C10H10CuN6O6 (space group P-1); r²SCAN+rVV10; mean Bader basin volume (Cu): 10.4 Å³; mean Bader basin volume (C): 9.3 Å³; mean Bader basin volume (O): 15.1 Å³; mean Bader basin volume (N): 11.4 Å³; mean Bader basin volume (H): 5.9 Å³
B4 Ho1 Mn1 (space group Pbam); DFT (r2SCAN); states at the Fermi level per eV per atom of its element (Ho 5d): 0.25; states at the Fermi level per eV per atom of its element (Mn 3d): 0.92; states at the Fermi level per eV per atom of its element (B 2p): 0.13